r²SCAN+rVV10 gives the Fe_V defect in CaV₂O₅ in Pmmn (1 in 8) (remark: not the ground state) a net spin moment of the cell of 11 μB and a largest spin moment on one atom of 3.736 μB.

HSE gives the Y_Ca defect in BaCaMn₂O₅ in P4/mmm (1 in 4) (remark: not the ground state) a net spin moment of the cell of 33 μB and a largest spin moment on one atom of 3.588 μB.

N12 predicts that the Y_Ga⁰ defect in YGaI₄ in C2/m (36-atom cell) (remark: doubtful) has a net spin moment of the cell of 0.001 μB and a largest spin moment on one atom of 0.000 μB.

PBEsol+D3 predicts that the Pb_Ga defect in K₂LiGaAs₂ in Cmce (1 in 4) (remark: doubtful: the moment doesn't fit the electron count, so bands are partly filled on this k-mesh) has a net spin moment of the cell of 0.581 μB and a largest spin moment on one atom of 0.049 μB.

GGA-PBEsol gives the v_N⁰ defect (site 1 of 6) in ordered Ga₀.₁₂₅Al₀.₈₇₅N in Amm2 (48-atom cell) a net spin moment of the cell of 1 μB and a largest spin moment on one atom of 0.084 μB.

GGA-PBEsol gives the Se_N defect in CuBC₄N₄ (copper(I) tetracyanoborate) in P4̄3m (25% Se) a net spin moment of the cell of 1 μB and a largest spin moment on one atom of 0.296 μB.

HISS gives the Cd_Te⁰ defect in Cd₃S₂Te in P6₃mc (48-atom cell) (remark: doubtful: the moment doesn't fit the electron count, so bands are partly filled on this k-mesh) a net spin moment of the cell of 1.5 μB and a largest spin moment on one atom of 0.142 μB.

GGA-PBEsol gives the v_Br⁰ defect in TlGeSbBr₆ in P312 (27-atom cell) a net spin moment of the cell of 1 μB and a largest spin moment on one atom of 0.348 μB.